{"compound": "MgNbPd6", "space_group": "P4/mmm", "system": "neutral Mg-on-Nb antisite, 32-atom cell, from the pure elements", "method": "DFT-PBEsol", "ΔE_f [eV]": 0.50}
{"compound": "In5Ga3Se4S4", "space_group": "P1", "system": "neutral Se vacancy (V_Se) (site 4 of 4), 32 atoms per supercell, pure elements as reference", "method": "OFR2", "remark": "doubtful: it includes the strain energy of another functional's geometry", "ΔE_f [eV]": 2.14}
{"compound": "Cs2PtH4", "space_group": "P42/mnm", "system": "neutral Pt self-interstitial (Pt_i), 28 atoms per supercell, pure elements as reference", "method": "MACE-MPA-0+D3(BJ) (machine-learned potential)", "ΔE_f [eV]": 1.91}
{"compound": "V2MoRu3", "space_group": "P4/mmm", "system": "neutral Ru vacancy (14-fold site), 24-atom cell, from the pure elements", "method": "PET-OMAD-S (machine-learned potential)", "ΔE_f [eV]": 1.80}
{"compound": "Ta3Sn", "space_group": "P4/mmm", "system": "neutral Sn vacancy (V_Sn), 32-atom supercell, Ta-rich conditions", "method": "DFT-PBEsol", "ΔE_f [eV]": 3.03}
{"compound": "PdNiIn2", "space_group": "Fm-3m", "system": "neutral Ni-on-Pd antisite defect (Ni_Pd), 32 atoms per supercell, pure elements as reference", "method": "DFT (r2SCAN)", "ΔE_f [eV]": 0.83}
{"compound": "FrAuSe", "space_group": "Cmcm", "system": "neutral Au vacancy (V_Au), 24 atoms per supercell, pure elements as reference", "method": "DFT-PBEsol", "ΔE_f [eV]": 1.00}
{"compound": "Cd4ZnSeTe4", "space_group": "Cm", "system": "neutral Te vacancy (V_Te) (site 4 of 4), 30 atoms per supercell, pure elements as reference", "method": "hybrid DFT (HSE06)", "remark": "doubtful: it includes the strain energy of another functional's geometry", "ΔE_f [eV]": 2.56}
{"compound": "Y2SbTe", "space_group": "R-3m", "system": "neutral Te-on-Sb antisite defect (Te_Sb), 28 atoms per supercell, pure elements as reference", "method": "SevenNet-0 (machine-learned potential)", "ΔE_f [eV]": -0.24}
{"compound": "Sc4GaTe2Se", "space_group": "P2/m", "system": "neutral Ga-on-Sc antisite defect (Ga_Sc) (next to 2 Ga, 1 Se and 3 Te), 32 atoms per supercell, pure elements as reference", "method": "r2SCAN+SOC", "remark": "doubtful: it includes the strain energy of another functional's geometry", "ΔE_f [eV]": 2.31}
{"compound": "NbSeO5", "space_group": "P1", "system": "neutral interstitial Ar atom (Ar_i), 28 atoms per supercell, pure elements as reference", "method": "optB88-vdW", "remark": "doubtful: it includes the strain energy of another functional's geometry", "ΔE_f [eV]": 1.78}
{"compound": "Zn2CdTe3", "space_group": "Cmc21", "system": "neutral Zn vacancy, 36-atom cell, from the pure elements", "method": "DFT (r2SCAN)", "ΔE_f [eV]": 2.64}